Task: estimate the r2SCAN result for Cu4 Si1 Sr1 (space group Cmmm, no. 65).
Answer: bulk modulus 97 GPa

Q: What does r2SCAN give for Ag3 Ga1 La4 (space group Pmm2, no. 25)?
A: The bulk modulus is 50 GPa.

Task: estimate the r2SCAN result for ordered BeSiSb0.5P1.5 (space group C2, no. 5).
Answer: bulk modulus 88 GPa

Task: estimate the r2SCAN+rVV10 result for Ag2 Cd1 Ge1 S4 (space group I-4, no. 82).
Answer: bulk modulus 61 GPa

Q: What does r2SCAN give for Ge2TeS (space group P21/m)?
A: The bulk modulus is 22 GPa.

Task: estimate the r2SCAN+rVV10 result for MgB12 (space group Fm-3m).
Answer: bulk modulus 210 GPa

Task: estimate the r2SCAN result for Ba1 Ga2 Rh3 (space group P6/mmm, no. 191).
Answer: bulk modulus 127 GPa

Q: What does r2SCAN give for B6 Cr2 La1 (space group Immm, no. 71)?
A: The bulk modulus is 195 GPa.

Task: estimate the r2SCAN+U+rVV10 result for Ca2 O6 Ti1 W1 (space group P2_1/c, no. 14).
Answer: bulk modulus 191 GPa

Q: What does r2SCAN+rVV10 give for ordered Sc4.5In1.5N (space group P-3m1, no. 164)?
A: The bulk modulus is 93 GPa.

Task: estimate the r2SCAN+rVV10 result for O10 U2 Y3 (space group C2/m, no. 12).
Answer: bulk modulus 200 GPa

Q: What does r2SCAN give for Hf2 Sb1 Zr1 (space group Cmcm, no. 63)?
A: The bulk modulus is 113 GPa.

Task: estimate the r2SCAN result for O5 Sr3 Ti1 (space group I4/mcm, no. 140).
Answer: bulk modulus 84 GPa

Q: What does r2SCAN give for AlCl3 (space group Cmcm)?
A: The bulk modulus is 41 GPa.

Q: What does r2SCAN+rVV10 give for Ca1 Mg1 S2 (space group R-3m, no. 166)?
A: The bulk modulus is 71 GPa.

Q: What does r2SCAN give for Tm4HfN5 (space group I4/m)?
A: The bulk modulus is 207 GPa.